Computed values

PBEsol predicts that Cr3C2 (trichromium dicarbide) in Cmcm has a density of states within about 0.2 eV of the Fermi level of 0.719 states/eV per atom.